niobium tetrachloride (NbCl4) (#12) (P = 1 GPa) was studied in PBE+D3(BJ), where its computed smallest direct gap equals 1.002 eV.
HfO8Zr3 (#115) ((001) biaxial strain, ε = +0.75%) was studied in HSE06@PBE, where its computed smallest direct gap equals 6.122 eV.